DFT results

PdNiAuIn2 (P3m1) / vdW-DF-C09 (remark: doubtful: it includes the strain energy of another functional's geometry) / formation energy per atom -0.22 eV per atom
AgScKFrCl$_{6}$ (#216) / TPSS / formation energy per atom -1.78 eV per atom
AuZr (#123) / DFT (LDA) / formation energy per atom -0.57 eV per atom
CdAt2 (P-3m1) / TPSS (remark: doubtful: it includes the strain energy of another functional's geometry) / formation energy per atom -0.64 eV per atom